crystal & symmetry & functional & remark & result \\
\hline
La2Co2SnSi & P4mm, #99 & GGA-PBEsol & doubtful: it relaxed to a cell whose proportions differ from the given one's by over 8% & C13 44.29 GPa; C33 90.86 GPa; C44 15.82 GPa; maximum local spin moment 0.516 μ_B; Hill-averaged Poisson ratio 0.311; longitudinal sound velocity vl (polycrystalline) 3.859 km s⁻¹ \\
CaSr2Sb2 & P-3m1, #164 & GGA-PBEsol & - & C13 21.65 GPa; C33 48.58 GPa; C44 20.95 GPa; Hill-averaged Poisson ratio 0.312; longitudinal sound velocity vl (polycrystalline) 3.511 km s⁻¹; transverse acoustic velocity vT in polycrystalline form 1.836 km s⁻¹ \\
NbRuCo2 & P4/mmm, #123 & GGA-PBEsol & - & C13 198.8 GPa; C33 398.9 GPa; C44 185.0 GPa; Hill-averaged Poisson ratio 0.284; longitudinal sound velocity vl (polycrystalline) 6.628 km s⁻¹; transverse acoustic velocity vT in polycrystalline form 3.639 km s⁻¹ \\
HfTiAl2 & P4/mmm, #123 & HSE & - & C13 76.74 GPa; C33 184.4 GPa; C44 114.5 GPa; Hill-averaged Poisson ratio 0.225; longitudinal sound velocity vl (polycrystalline) 5.761 km s⁻¹; transverse acoustic velocity vT in polycrystalline form 3.431 km s⁻¹ \\
NaN3 & I4/mcm & LDA & - & C13 12.37 GPa; C33 68.94 GPa; C44 13.96 GPa; Hill-averaged Poisson ratio 0.260; longitudinal sound velocity vl (polycrystalline) 5.656 km s⁻¹; transverse acoustic velocity vT in polycrystalline form 3.221 km s⁻¹ \\
MgGeN2 & I-42d & SG4 & - & C13 139.3 GPa; C33 174.5 GPa; C44 135.5 GPa; Hill-averaged Poisson ratio 0.289; longitudinal sound velocity vl (polycrystalline) 7.679 km s⁻¹; transverse acoustic velocity vT in polycrystalline form 4.181 km s⁻¹ \\
HfRhPdZn & I-4m2 & HSE & - & C13 152.5 GPa; C33 247.8 GPa; C44 88.25 GPa; Hill-averaged Poisson ratio 0.330; longitudinal sound velocity vl (polycrystalline) 4.709 km s⁻¹; transverse acoustic velocity vT in polycrystalline form 2.371 km s⁻¹ \\
anti-CdI2-type Ti2O & P-3m1, #164 & GGA-PBEsol & - & C13 128.7 GPa; C33 366.9 GPa; C44 111.5 GPa; Hill-averaged Poisson ratio 0.261; longitudinal sound velocity vl (polycrystalline) 8.165 km s⁻¹; transverse acoustic velocity vT in polycrystalline form 4.644 km s⁻¹ \\